| Formula | Symmetry | Functional | Remark | ω_max(Γ) [cm^-1] |
|---|---|---|---|---|
| CoAl5 | P2/m | PET-OMat-S (machine-learned potential) | without LO-TO splitting | 395 |
| Pb4CdSTe4 | R3m | PET-OMat-S (machine-learned potential) | without LO-TO splitting | 181 |
| PdCrSb2 | P-3m1 | GGA-PBEsol | without LO-TO splitting | 243 |
| FeCoPd | I4mm | PET-OMat-S (machine-learned potential) | doubtful: it relaxed to a cell whose proportions differ from the given one's by over 8%; without LO-TO splitting | 267 |